[r²SCAN] Zr5Pb3Sb (P63/mcm, No. 193): interband imaginary permittivity ε″ at 0.5 eV = 45, interband imaginary permittivity ε″ at 0.75 eV = 39, interband imaginary permittivity ε″ at 1 eV = 32, interband imaginary permittivity ε″ at 1.25 eV = 26, interband imaginary permittivity ε″ at 1.5 eV = 21, interband imaginary permittivity ε″ at 2 eV = 16